First-principles data

1. Fe3Ni6Zn [#11]: r²SCAN n(Fe 3d) per atom summed over filled states 6.7, EF-referenced center of mass of the occupied Fe 3d partial DOS -3.20 eV, n(Ni 3d) per atom summed over filled states 8.9, EF-referenced center of mass of the occupied Ni 3d partial DOS -2.23 eV, n(Zn 3d) per atom summed over filled states 10, EF-referenced center of mass of the occupied Zn 3d partial DOS -7.48 eV